Calculations on AuSbO4 (space group I-4) with PET-MAD-S 1.6 (machine-learned potential) yield a K_0 of 45 GPa.
Calculations on Sc3In3Ga2N8 (space group P2/m) with LDA (remark: doubtful: it includes the strain energy of another functional's geometry) yield a formation energy from the elements of -0.9 eV atom⁻¹.
With Stillinger-Weber (force field), we obtain for Zn3SeTe2 (space group P3m1) a volume per atom of 26 Å3/atom.
Calculations on Cs2AsCl5 (space group I4mm) with PET-MAD-S 1.6 (machine-learned potential) yield a C44 of 7.81 GPa, a Poisson's ratio ν_H in the Hill approximation of 0.265, a polycrystalline longitudinal sound velocity of 2.488 km s⁻¹, a v_t (polycrystal) of 1.408 km s⁻¹ and a Θ_D (elastic) of 143.0 K.
With r²SCAN, we obtain for KSnF3 (space group P21/m) a mean high-frequency relative permittivity of 2.581 and a long-wavelength index of refraction (isotropic average) of 1.606.
With PET-OMat-S (machine-learned potential), we obtain for NaSbSe2 (space group R-3m) a volume per atom of 26 Å3/atom.
With optB88-vdW, we obtain for beta-Ge3N4 (space group P63/m) a computed direct gap E_g,dir of 1.830 eV.
Calculations on Pt5Ag (space group P4/mmm) with MACE-MPA-0 (machine-learned potential) yield a lowest q = 0 optical phonon frequency ν_opt (minus sign if imaginary) of 42.28 cm^-1.
Experimentally, RbI (rocksalt, Fm-3m) has a band gap of 6.1 eV. With GLLB-SC, we obtain for RbI (space group F-43m) a computed direct gap E_g,dir of 8.467 eV.
With MACE-MPA-0 (machine-learned potential), we obtain for ScMnPb (space group P63/mmc) a volume per atom of 21 Å3/atom.
Calculations on GeBiTe3 (space group R-3) with PBEsol+D3(BJ) yield a computed bandgap of 0.0 eV.
With HSE06, we obtain for ScZrMo4 (space group F-43m) a K_0 of 191 GPa.
With PBEsol, we obtain for K2YBiSeS3 (space group Pm) a volume per atom of 27 Å3/atom.
With HSE06, we obtain for Ni4ZnAl3 (space group P4/mmm) a computed bandgap of 0.0 eV.
Calculations on Cs3ScF6 (space group I4/m) with PBEsol yield a formation energy from the elements of -3.3 eV atom⁻¹.
Calculations on Al4NP2Sb (space group P-4m2) with HSE06 yield a computed direct gap E_g,dir of 0.797 eV.
Calculations on Al5P2As3 (space group I-4m2) with r²SCAN yield a volume per atom of 22 Å3/atom.
With PBEsol, we obtain for Fe2Ni3Au (space group P4/mmm) a formation energy from the elements of 0.0 eV atom⁻¹.
With r²SCAN, we obtain for InAlPAs (space group R3m) a formation energy from the elements of -0.5 eV atom⁻¹.
As measured, unstrained CdSiP2 (chalcopyrite, I-42d) has a band gap of 2.2 eV (298 K). With RS-DDH, we obtain for chalcopyrite CdSiP2 (+2.4% uniaxial deformation along [110]) a computed bandgap of 1.8 eV.
Calculations on AlB2N3 (space group P3m1) (+2% biaxial strain in the (11-20) plane, other dimensions held) with G0W0+BSE yield a n at 589 nm including e–h interaction of 2.216.
Calculations on K2HgTe (space group Fm-3m) with HSE06 yield a formation energy from the elements of -0.8 eV atom⁻¹.
Calculations on Mg4ZnO5 (space group R-3m) with PET-OMAD-S (machine-learned potential) yield a Voigt–Reuss–Hill shear modulus of 109.6 GPa, an E_Hill of 270.8 GPa, a C11 of 339.2 GPa, a C12 of 94.07 GPa, a C13 of 79.96 GPa and a C33 of 350.6 GPa.
With PET-OMat-S (machine-learned potential), we obtain for Ga8PAs6Sb (space group R3m) a Voigt–Reuss–Hill shear modulus of 36.85 GPa, an E_Hill of 91.19 GPa, a C11 of 111.9 GPa, a C12 of 33.07 GPa, a C13 of 27.32 GPa and a C33 of 121.8 GPa.